DFT results

[DD-RSH-CAM] CaF2 in Fm-3m, Pd on Ca's site (remark: this charge state isn't settled): distance from the Pd atom to its nearest neighbour, F (charge -3) = 2.65 Å, displacement of the Pd atom from the lattice site (charge -3) = 1.14 Å, distance from the Pd atom to its nearest neighbour, Ca (charge -4) = 2.85 Å, displacement of the Pd atom from the lattice site (charge -4) = 1.17 Å